Crystal  Space group  System  Functional  Remark  Result  experiment
orthorhombic Se3TeZn4  Pmm2, orthorhombic  neutral V_Te defect, 32-site supercell  MN12-SX  -  theoretical widest band gap in the vicinity of the Fermi level 2.300 eV; theoretical HOMO-LUMO energy gap ΔE_HL 2.300 eV  -
Ca2ZnSn  P4/mmm  -  DFT (r2SCAN)  -  a 5.289 Å; c-axis length 3.784 Å  -
monoclinic Hg8S3Se6Te3Zn4  Cm, monoclinic  -  DFT (LDA)  doubtful: it includes the strain energy of another functional's geometry  ΔH_f -0.30 eV/atom  -
wurtzite aluminium arsenide  P6_3mc, hexagonal  Ge_As defect, on 1 of 24 sublattice sites  rSCAN  -  theoretical widest band gap in the vicinity of the Fermi level 1.956 eV; theoretical HOMO-LUMO energy gap ΔE_HL 0.000 eV  undoped AlAs (zincblende, F-43m): band gap = 2.15 eV (300 K, indirect)
monoclinic Al2AsGa6Sb7  Cm, monoclinic  -  MACE-MPA-0 (machine-learned potential)  -  K_0 51 GPa  -
(001) orthorhombic potassium cyanide surface  Pmmn, orthorhombic  t_film = 5.3 Å  DFT (r2SCAN)  -  specific surface energy 0.30 J/m²  -
orthorhombic KRbS  Pnma, orthorhombic  Na_Rb defect, on 1 of 8 sublattice sites  GW (G0W0 from r²SCAN)  -  theoretical widest band gap in the vicinity of the Fermi level 3.900 eV; theoretical HOMO-LUMO energy gap ΔE_HL 3.900 eV  -
monoclinic Ge4S5Sn2Te  Pm, monoclinic  -  MACE-MPA-0 (machine-learned potential)  doubtful: it relaxed to a cell whose proportions differ from the given one's by over 8%  G_H 9.22 GPa; Hill Young's modulus E_H 23.07 GPa; highest phonon frequency at q = 0 for the cell used in the calculation 267.2 cm^-1; alloy formation enthalpy from the P21/m parent compounds SnGe2Te3 and SnGe2S3 25.32 meV/atom; ν (Hill average) 0.252; longitudinal wave speed c_L in a polycrystal 2.521 km s⁻¹  -
orthorhombic Bi2OS2  Cmc2_1, orthorhombic  neutral V_Bi defect (4-fold site), 30-site supercell, all Δμ = 0 relative to the elemental phases  r²SCAN+SOC  doubtful: it includes the strain energy of another functional's geometry  formation energy E_f 3.07 eV  -
Ni9Zn2Sb  P4/mmm  -  r²SCAN+rVV10  -  density of states N(E) averaged over approximately E_F ± 0.4 eV 0.753 states/eV per atom; spin polarization near the Fermi level -47.09 %; highest spin magnetic moment among all atomic sites 0.549 Bohr magnetons  -
(100) tetragonal CaGePt2Si surface  P4/nmm, tetragonal  t_film = 10.6 Å  r²SCAN+SOC  -  work function Φ 4.13 eV  -
hafnium(IV) sulfide  -  Zr_Hf defect in a sheet, on 1 of 16 sublattice sites  HISS  -  EA 4.92 eV  -
YSO  Cmce  neutral Y vacancy, 36-atom cell, from the pure elements  r²SCAN+D3(BJ)-ATM  -  formation energy E_f 10.62 eV  -
SrLu2O4  Cmcm  In substituting for Sr, 1 in 4  PBE0  -  theoretical widest band gap in the vicinity of the Fermi level 2.038 eV; theoretical HOMO-LUMO energy gap ΔE_HL 1.755 eV; net μ_spin per cell 1 Bohr magnetons; highest spin magnetic moment among all atomic sites 0.192 Bohr magnetons  -
(100) orthorhombic AsGa5P2Sb2 surface  Imm2, orthorhombic  t_film = 8.1 Å  hybrid DFT (HSE06)  -  theoretical smallest direct gap 1.200 eV  -
Sc2S3  P-3m1  -  r²SCAN+D3(BJ)  -  harmonic mean of the directional hole effective masses 0.878 m_e  -
(11-20) rhombohedral AlBiS2 surface  R-3m, rhombohedral  t_film = 5.2 Å  HISS  doubtful: it includes the strain energy of another functional's geometry  specific surface energy 0.49 J/m²  -
(110) monoclinic Au8Cu2Mn surface  C2/m, monoclinic  t_film = 7.7 Å  DFT-PBEsol  -  specific surface energy 1.43 J/m²  -
YScZnIn  F-43m  (110) surface, 7.5 Å film  MS1  doubtful: it includes the strain energy of another functional's geometry  specific surface energy 1.10 J/m²  -
hexagonal yttrium disilicide  P6/mmm, hexagonal  -  r²SCAN+SOC  -  density of states N(E) averaged over approximately E_F ± 0.4 eV 0.508 states/eV per atom  -
trigonal As2Na2Th  P-3m1, trigonal  -  DFT-PBEsol  -  ΔH_f -0.81 eV/atom  -
InGa3  P4mm  -  DFT-PBEsol  -  density of states N(E) averaged over approximately E_F ± 0.4 eV 0.385 states/eV per atom  -
tetragonal HfRu4Zr5  P4/mmm, tetragonal  -  PET-OMAD-S (machine-learned potential)  -  ΔH_f -0.50 eV/atom  -
monoclinic CuMg5O6  C2/m, monoclinic  Au_Cu defect, on 1 of 4 sublattice sites  HISS  doubtful: a missing or small moment may come from starting with too little spin, or none  net μ_spin per cell 2 Bohr magnetons  -
trigonal CoNi3Ru2  P3m1, trigonal  -  PET-OMat-S (machine-learned potential)  -  c44 78.96 GPa; ν (Hill average) 0.307; longitudinal wave speed c_L in a polycrystal 5.893 km s⁻¹; polycrystalline shear wave velocity 3.110 km s⁻¹; θ_D from the mean sound velocity 451.5 K  -
Pt2Se3Te  C2/m  sheet, 1 layer  DFT (r2SCAN)  -  EA 4.32 eV  -
monoclinic As3SbTe6  P2_1/m, monoclinic  Pb_As defect (site 1 of 3), on 1 of 12 sublattice sites  r²SCAN+D3(BJ)  -  substitution energy E_sub -0.27 eV  -
(100) tetragonal GaLaRh surface  P4/nmm, tetragonal  t_film = 8.6 Å  WC  -  density of states N(E) averaged over approximately E_F ± 0.2 eV 0.724 states/eV per atom  -
monoclinic ClH4IO2V  Cm, monoclinic  -  DFT-PBEsol  not the ground state; doubtful: the cell and its end members may not have kept one structure  alloy formation enthalpy from the C2/m parent compounds VH4O2Cl2 and VH4O2I2 21.05 meV/atom  -
tetragonal FeIr7  I4/mmm, tetragonal  Mn_Fe defect, on 1 of 4 sublattice sites  DFT-PBEsol  -  a 5.381 Å; c-axis length 7.612 Å; mean dopant–neighbour distance over the 12 closest atoms 2.689 Å; volumetric strain based on volume per atom 0.097 %  -
V4Cr3  Cm  -  BLYP  doubtful: it includes the strain energy of another functional's geometry  ΔH_f -0.01 eV/atom  -
D024 ZrPt3  P63/mmc  (0001) surface, 16.2 Å film  PET-OMAD-S (machine-learned potential)  -  specific surface energy 1.85 J/m²  -